Simulation summary

Task: estimate the optB88-vdW result for ordered Hf₀.₆Zr₀.₄STe in P3m1 (remark: doubtful).
Answer: density of states within about 0.4 eV of the Fermi level 0.212 states/eV per atom

Task: estimate the HSE06 result for B substituting for C in 3C-SiC in F-43m (1 in 27).
Answer: calculated widest gap near the Fermi level 1.698 eV and calculated gap between filled and empty levels 0.000 eV
Measurements on undoped SiC (β (cubic, diamond-type), F-43m) find a band gap of 2.2 eV.

Task: estimate the RPBE result for Zr₃N₄ in I4₁/amd.
Answer: calculated widest gap near the Fermi level 0.676 eV and calculated gap between filled and empty levels 0.676 eV
In the lab, Zr3N4 (cubic Th3P4 type, I-43d) shows a band gap of 1.6 eV (direct; spectroscopy combined with theory, soft X-ray spectroscopy).

Task: estimate the r²SCAN result for the (010) face of GaAl₂AsSb₂ in Imm2 (19.1 Å thick film).
Answer: mean distance to the nearest neighbour 2.532 Å, distance between the film's outermost nuclei 17.49 Å and shortest distance between two atoms 2.431 Å

Q: What does PBE give for the (112̄0) face of FeNiSi₄ in R3̄m (7.6 Å thick film) (remark: doubtful)?
A: The density of states within about 0.2 eV of the Fermi level is 0.689 states/eV per atom.

Task: estimate the SevenNet-l3i5 (machine-learned potential) result for In₆P₂SbAs₃ in Pm.
Answer: longitudinal speed of sound in a polycrystal 3.895 km/s, transverse speed of sound in a polycrystal 2.117 km/s and elastic Debye temperature 227.3 K

Q: What does HSE06 give for the (100) face of Al₃PAs₂ in I4̄m2 (4.0 Å thick film)?
A: The calculated band gap is 2.67 eV.

Task: estimate the vdW-DF-C09 result for BaMn₂P₂ in I4/mmm.
Answer: net magnetic moment 0.53 μB per atom